Zr<sub>3</sub>W<sub>2</sub>Si<sub>3</sub>C [No. 193] / r2SCAN meta-GGA / ΔE<sub>f</sub>: -0.7 eV per atom
CsTa3WSi8N16 [P-6m2] / r2SCAN meta-GGA / net magnetic moment μ: 0.0 μB per atom